cluster of 4 Mg atoms on Ta(110), lowest flat-lying form by r2SCAN+rVV10 -> shortest Mg-Mg distance within the cluster 3.09 Å, shortest distance to a surface Ta atom 2.88 Å, net Bader charge on the cluster 3.79 e, net Hirshfeld spin moment on the cluster 0.0 μB, adhesion energy against the free cluster frozen in this shape (positive if bound) 8.33 eV